DFT results

formula  system  functional  remark  adsorption energy for molecular (undissociated) adsorption, negative if favorable [eV]
Cu2O(100) with 5.6×10¹⁴ cm⁻² bridging OH (copper native oxide model)  tricarbonyl(trimethylenemethane)ruthenium adsorbed on a full inhibitor layer of butanethiol (bound by BuSH + OH* → C4H9S* + H2O; 5.6 per nm²), 1.43 nm² of surface per supercell  optB88-vdW//r²SCAN+rVV10  not checked against measurements  -0.49
methylated amorphous SiO2 with 2.8 Si-CH3/nm² and 1.4 OH/nm² (model of SiOCH)  HfCl4 adsorbed on a full inhibitor layer of acetic acid (bound by AcOH + OH* → C2H3O2* + H2O; 0.7 per nm²), 1.45 nm² of surface per supercell  rev-vdW-DF2//r²SCAN+rVV10  not checked against measurements; one patch of a glass that a learned potential made; the slab may have a lower form  -0.88
bare Mo(110)  dicarbonyl(methylcyclopentadienyl)(nitrosyl)molybdenum adsorbed on a full inhibitor layer of acetic acid (bound by AcOH → C2H3O* + O* + ½ H2; 3.9 per nm²), 1.54 nm² cell  r²SCAN+rVV10  not checked against measurements  -0.79
bare (110) face of tungsten  MoOCl4 adsorbed on a full inhibitor layer of acetylacetone (enol) (bound by Hacac → C5H7O2* + ½ H2; 2.7 per nm²), less one molecule per cell,, 1.48 nm² of surface per supercell  rev-vdW-DF2//r²SCAN+rVV10  not checked against measurements  -5.42
a-Si3N4 slab terminated by NH2 (4.3 nm⁻²) and NH (4.3 nm⁻²)  Mo(CO)6 adsorbed on a full inhibitor layer of pivalic acid (bound by tBuCOOH + NH2* → C5H9O2* + NH3; 3.4 per nm²), 1.16 nm² of surface per supercell  r²SCAN+rVV10  not checked against measurements; one patch of a glass that a learned potential made; the slab has a lower form  -0.37
clean TiN(100)  p-toluidine adsorbed, 1.16 nm² of surface per supercell  optB88-vdW//r²SCAN+rVV10  not checked against measurements  -1.48
bare (0001) face of ruthenium  bis(2,4-dimethylpentadienyl)ruthenium adsorbed on a full inhibitor layer of acetic acid (bound by AcOH → C2H3O2* + ½ H2; 7.6 per nm²), less one molecule per cell,, 1.57 nm² of surface per supercell  optB88-vdW//r²SCAN+rVV10  not checked against measurements  -0.75
amorphous Al2O3 with 7.2 OH per nm²  Mo(CO)6 adsorbed on a full inhibitor layer of hexafluoroacetylacetone (enol) (bound by Hhfac + OH* → C5HO2F6* + H2O; 2.7 per nm²), less one molecule per cell,, 1.11 nm² cell  optB88-vdW//r²SCAN+rVV10  not checked against measurements; one patch of a glass that a learned potential made; the slab has a lower form  -0.71
amorphous TiO2 with 4.1 OH per nm²  H2 adsorbed on a full inhibitor layer of trimethoxy(propyl)silane (bound by Si(nPr)(OMe)3 + H* → SiC5H13O2* + CH4O; 2.0 per nm²), 1.46 nm² cell  optB88-vdW//r²SCAN+rVV10  r2SCAN+rVV10 missed its lab check on layers' densities and losses; one patch of a glass that a learned potential made  -0.10
a-HfO2 with an OH site density of 6.7 sites/nm²  CF3C2H4SH adsorbed, 1.19 nm² of surface per supercell  optB88-vdW//r²SCAN+rVV10  not checked against measurements; one patch of a glass that a learned potential made  -1.17
H-terminated 4H-SiC(0001) (one H per surface Si atom)  MoO2Cl2 adsorbed, 0.98 nm² of surface per supercell  rev-vdW-DF2//r²SCAN+rVV10  not checked against measurements; on the hexagonally stacked one of this polytype's two terraces  -0.28
bare (111) face of copper  trichloro(propyl)silane adsorbed, 0.88 nm² of surface per supercell  RPBE//r²SCAN+rVV10  not checked against measurements  0.52